Simulation summary

r²SCAN ΔSCF on r²SCAN+rVV10 geometries predicts that a surface Ir atom (bonded to H and 9 Ir; 1.2 Å below the adsorbate-free surface's top heavy atom) beside reacted HCHO (split into CHO (on Ir and O) and H (on Ir)) on Ir(111)-(2×2)-O (θ = 1/4, fcc sites) (coverage 0.98 per nm²) (remark: other products may be lower) has an Ir 4f7/2 core-electron binding energy (CEBE) from EF on a scale anchored to one measured line of 60.69 eV, an iridium 4f7/2 core-electron binding energy shift (ΔCEBE) from the same level in the substrate of -0.12 eV, an initial-state part of BE(Ir 4f7/2) − BE(substrate Ir 4f7/2) of -0.30 eV and a final-state (screening) contribution to the Ir 4f7/2 binding energy shift from the substrate line of 0.18 eV.